r2SCAN run on RhSbS (No. 29) finished: Pugh's ductility index (B/G) = 1.62, longitudinal acoustic velocity = 5.62 km/s, shear sound velocity = 3.27 km/s, mean sound speed = 3.62 km/s, Debye temperature θD = 407 K, minimal lattice thermal conductivity (k_min) = 0.96 W/(m·K)
r2SCAN run on Cm2SeS (R-3m) finished: cell volume per atom = 23.8 A^3/atom
HSE06 run on Bi6SeO12 (R-3) finished: calculated minimum direct energy gap = 3.25 eV, calculated energy gap including spin-orbit interaction = 2.87 eV, calculated Eg^dir (with SOC) = 3.10 eV
r²SCAN+rVV10 run on C8H10Cl2N6Zn (C2/c) finished: electron DOS effective mass = 2.8 m_0, CB effective density of states at 300 K = 1.2e+20 cm^-3, spacing of the two lowest CBs = 0.11 eV, valence-band hole effective mass = 5.2 m_0, density of states effective mass of holes = 7.7 m_0, valence band effective density of states Nv at 300 K = 5.4e+20 cm^-3
r2SCAN run on PtCuAg2 (P4mm) finished: unscreened Drude plasma energy = 6.92 eV, smallest principal Drude plasma energy ħω_p = 6.46 eV, localised surface plasmon Q factor (−ε1/ε2) for 633 nm light = 0.58, solar absorptance αs (opaque) = 30 %, daylight transmittance of a 10 nm film = 29 %, width of the hyperbolic region = 0.00 eV
r2SCAN run on CaPb2WO6 (P21/c) finished: NN W–O separation = 1.93 angstrom, NN Ca–O separation = 2.32 angstrom, NN Pb–O separation = 2.49 angstrom
r2SCAN run on zinc blende cuprous bromide finished: E_above_hull = 48 meV/atom, cohesive energy (E_coh) = 2.94 eV atom⁻¹, ρ = 5.27 g/cc; vs lab value: cohesive energy = 2.89 eV per atom (heats of formation), density = 5.05 g/cm³
r²SCAN+U run on PtPd₂CuO₆ (No. 65) finished: reflectance trough wavelength = 660 nm, R at the reflectance dip = 36 %
r²SCAN+U run on SrCe2O4 (Pnma) finished: average partial charge on strontium by Bader partitioning = 1.58 e, average partial charge on cerium by Bader partitioning = 2.04 e, average partial charge on oxygen by Bader partitioning = -1.42 e
r2SCAN run on IrNiVNb (No. 47), recoil-free γ-ray resonance absorption by iridium-193 finished: Ir isomer shift relative to Ir metal = 1.69 mm/s
r²SCAN+rVV10 run on CePb₂NaTe₄ (No. 10) finished: NN Ce–Te separation = 3.17 angstrom, NN Na–Te separation = 3.19 angstrom, NN Pb–Te separation = 3.24 angstrom
r2SCAN run on InZnAgTi (No. 99) finished: indium 5s occupation number per atom = 1.1, occupied In 5s band center relative to the Fermi level = -6.36 eV, indium 5p occupation number per atom = 2.5, occupied In 5p band center relative to the Fermi level = -3.52 eV